Computed values

With DFT (r2SCAN), we obtain for Hf3Cu4Ge2 (P-62m, No. 189) an elastic constant (C11) of 242 GPa, an elastic constant (C12) of 96.0 GPa, an elastic constant (C13) of 119 GPa, an elastic constant (C33) of 238 GPa and an elastic constant (C44) of 111 GPa. With DFT (r2SCAN), we obtain for Ba7Rh2Ag2 (P-1, No. 2) (remark: metallic, and in good metals electrons carry most of the heat) a bulk over shear modulus of 2.84, a longitudinal sound speed of 2.21 km/s, a transverse sound speed of 1.08 km/s, a mean sound speed of 1.22 km/s, a Debye temperature of 107 K and a minimum lattice thermal conductivity of 0.21 W/(m K). Calculations on Zr3GeN (Cmcm, No. 63) with DFT (r2SCAN) yield a reflectance (450 nm) of 46 %, a reflectance (550 nm) of 47 %, a reflectance (633 nm) of 49 % and a reflectance (650 nm) of 49 %. Calculations on MnAu7In2Sb2 (I4/mmm) with DFT (r2SCAN) yield a formation energy of -0.11 eV/atom. With DFT (r2SCAN), we obtain for ScHfCoCu (F-43m, No. 216) a volume of 16.2 Å³/atom. Calculations on MnSn2O6 (P42/mnm, No. 136) with r²SCAN+U yield a nearest neighbours (Mn–O) of 1.91 Å and a nearest neighbours (Sn–O) of 2.05 Å. Calculations on La2GeTaN5 (Cmc21, No. 36) with r²SCAN shifted to the HSE06 gap yield a calculated onset above band gap of 0.43 eV, an onset of direct absorption at 10 per μm of 2.99 eV, a direct absorption at 589 nm of 2.2 per μm and an efficiency of an ideal solar cell 0.5 μm thick by direct absorption of 17.8 %. With DFT (r2SCAN), we obtain for MgZnGe (Pnma, No. 62) a resistivity times mean free path along worst axis of 36.8 ×10⁻¹⁶ Ω m². With r²SCAN+U, we obtain for MnSb2O6Se (C2/c, No. 15) an elastic constant (C46) of -13.2 GPa. With DFT (r2SCAN), we obtain for Fe2Pd9Au (P4/mmm, No. 123) an electrons per atom (filled shells, Fe 3d) of 6.3, a band centre from the Fermi level (filled shells, Fe 3d) of -4.05 eV, an electrons per atom (filled shells, Pd 4d) of 9.3, a band centre from the Fermi level (filled shells, Pd 4d) of -2.76 eV, an electrons per atom (filled shells, Au 5d) of 9.7 and a band centre from the Fermi level (filled shells, Au 5d) of -4.14 eV. With DFT (r2SCAN), we obtain for Fe4Ir2InSi (P-4m2, No. 115) a sizes of spin moments (with spin-orbit coupling, Ir) of 0.37 μB and a net spin moment (with spin-orbit coupling) of 11.46 μB per formula unit. With DFT (r2SCAN), we obtain for Mn4Al3 (C2/m, No. 12) a states at the Fermi level of 0.75 per eV per atom.